Calculated properties

| crystal | functional | remark | segregation energy from its most stable site in bulk W (negative if bound) [eV] |
|---|---|---|---|
| diffusion of nitrogen along the Σ3 (111)[1-10] symmetrical tilt grain boundary in body-centered cubic tungsten | DFT (PBEsol) | the same calculation in r2SCAN missed its lab check | -3.18 |